Simulation summary

formula; symmetry; system; functional; result
MgPd3Cu2 intermetallic; P-3m1; (10-10) face, 14.7 Å thin film; r2SCAN meta-GGA; vacuum work function 4.55 eV
gadolinium manganese silicide (GdMn2Si2); I4/mmm; (100) face, 7.7 Å thin film; DFT (PBEsol); "near-Fermi-level density of states (DOS, window half-width ≈ 0.2 eV) 0.725 states/eV per atom; spin polarization P close to the Fermi level -22.83 %; maximum local spin moment 6.900 μ_B"